We ran DD-RSH-CAM on interstitial O in Sr2GeO4 in Fddd and found that its double acceptor level (-1/-2) above Ev is 5.31 eV and its double acceptor level (-1/-2) below Ec is 2.00 eV.
When tetragonal Y4HfN5 in I4 is calculated with r2SCAN, the shortest Hf–N distance is 2.27 Å and the shortest Y–N distance is 2.40 Å.